DFT results

monoclinic SnSi₃ [No. 5], neutral tin self-interstitial, Si-rich case, periodic cell with 32 atoms / GGA-PBE / formation enthalpy 0.86 eV
trigonal Sc₂AlN₃ [No. 164], neutral aluminum antisite on the scandium site, supercell size: 24 atoms, reference: pure elements / LDA / formation enthalpy 1.89 eV
β-V₂O₅, neutral vanadium vacancy (9-fold site), O-rich case, periodic cell with 28 atoms / PBE+D3(BJ) / formation enthalpy 2.71 eV
TiNbCN [R3m], neutral N vacancy, 28-atom cell, from the pure elements / PET-OMat-S (machine-learned potential) / formation enthalpy 1.62 eV
Si4CGe3 [Pm], neutral C vacancy (site 2 of 2), 32-atom cell, from the pure elements / AM05 (remark: doubtful: it includes the strain energy of another functional's geometry) / formation enthalpy 0.16 eV
trigonal In₆AsSb₅ [No. 156], neutral antimony antisite on the indium site (site 6 of 6), supercell size: 36 atoms, reference: pure elements / PET-OMat-S (machine-learned potential) / formation enthalpy 1.17 eV
alpha-Ga4GeO8 [C2/m], neutral Ga vacancy (6-fold site), 26-atom cell, from the pure elements / GGA-PBE / formation enthalpy 9.40 eV
rhombohedral Y₂GeI₂ [No. 166], neutral iodine self-interstitial, supercell size: 35 atoms, reference: pure elements / r²SCAN+D3(BJ) (remark: doubtful: it includes the strain energy of another functional's geometry) / formation enthalpy 2.33 eV
ZnTe [I-4m2], neutral Te-on-Zn antisite, under -1.2% of biaxial strain in the (001) plane, 32-atom cell, Zn-rich / MACE-MPA-0 (machine-learned potential) / formation enthalpy 3.60 eV
C49-TiSi₂, neutral titanium vacancy, Si-rich case, periodic cell with 30 atoms / GGA-PBEsol / formation enthalpy 0.99 eV
W2Mo2S7Se [Cm], neutral Se-on-W antisite (next to 6 S), 24-atom cell, from the pure elements / rev-vdW-DF2 (remark: doubtful: it includes the strain energy of another functional's geometry) / formation enthalpy 6.39 eV
orthorhombic ZrTi₃Si₈ [No. 38], neutral silicon vacancy (next to 6 Si, 4 Ti and 2 Zr), supercell size: 36 atoms, reference: pure elements / revPBE (remark: doubtful: it includes the strain energy of another functional's geometry) / formation enthalpy 0.94 eV
rhombohedral Be₂Ir₄GaAl [No. 166], neutral beryllium antisite on the gallium site, supercell size: 32 atoms, reference: pure elements / r²SCAN / formation enthalpy 0.16 eV
tetragonal PbTiO₃, neutral lead vacancy, supercell size: 30 atoms, reference: pure elements / GGA-PBEsol / formation enthalpy 4.13 eV
trigonal In₃GaN₄ [No. 156], neutral indium vacancy (site 1 of 3), supercell size: 32 atoms, reference: pure elements / GGA-PBEsol (remark: doubtful: it includes the strain energy of another functional's geometry) / formation enthalpy 6.19 eV
rhombohedral Si [No. 166], neutral oxygen interstitial, referenced to the elemental phases, 32 atoms per supercell, biaxial ε∥ = -2% in (111) / SevenNet-0 (machine-learned potential) / formation enthalpy -2.49 eV